## chalcopyrite CdSiAs2 (I-42d)
Boltzmann equation in r2SCAN+rVV10 results
Wigner coherence term as a fraction of the total lattice thermal conductivity at 300 K (r2SCAN, Boltzmann transport): 1.54 %
κ$_{L}$,max/κ$_{L}$,min at 300 K (r2SCAN, BTE): 1.12
lattice contribution to the thermal conductivity along the least conducting axis at 300 K, calculated by solving the BTE with the r²SCAN functional: 6.88 W/(m K)
average frequency-normalised phonon broadening at 300 K from r2SCAN including dispersion interactions: 1.0 %
Tr(κ$_{L}$)/3 at 300 K from DFT (r2SCAN) and the Boltzmann transport equation: 7.42 W/(m K)